two-atom system of uncharged Cu and Re in free space, lowest potential curve found, separated-atom asymptote set to zero
functional: scalar-relativistic MP2
remark: not checked against measurements; lacks spin-orbit coupling, which matters here
interatomic potential at 1.3 Å: 36.21 eV
interatomic potential at 1.4 Å: 22.97 eV
interatomic potential at 1.6 Å: 9.102 eV
interatomic potential at 1.8 Å: 2.822 eV
interatomic potential at 2 Å: 0.211 eV
interatomic potential at 2.2 Å: -0.797 eV

two-atom system of uncharged Rb and Re in free space, lowest potential curve found, separated-atom asymptote set to zero
functional: scalar-relativistic Hartree-Fock
remark: not checked against measurements; lacks spin-orbit coupling, which matters here
interatomic potential at 1.8 Å: 12.23 eV
interatomic potential at 2 Å: 7.141 eV
interatomic potential at 2.2 Å: 4.640 eV
interatomic potential at 2.4 Å: 3.245 eV
interatomic potential at 2.6 Å: 2.225 eV
interatomic potential at 2.8 Å: 1.491 eV

two-atom system of uncharged N and Lu in free space, lowest potential curve found, separated-atom asymptote set to zero
functional: scalar-relativistic LDA
remark: not checked against measurements
interatomic potential at 0.5 Å: 737.0 eV
interatomic potential at 0.6 Å: 404.9 eV
interatomic potential at 0.7 Å: 226.3 eV
interatomic potential at 0.8 Å: 125.9 eV
interatomic potential at 0.9 Å: 69.74 eV
interatomic potential at 1 Å: 38.19 eV

two-atom system of uncharged Co and Cs in free space, lowest potential curve found, separated-atom asymptote set to zero
functional: scalar-relativistic MP2
remark: not checked against measurements; less sure, as one determinant describes the pair poorly; far from CCSD(T), as second order isn't enough
interatomic potential at 1.8 Å: 2.294 eV
interatomic potential at 2 Å: -0.176 eV